Q: What does DFT-r2SCAN give for Ba2Ru2Cu4P5 (I4/mmm)?
A: The formation energy is -0.70 eV/atom.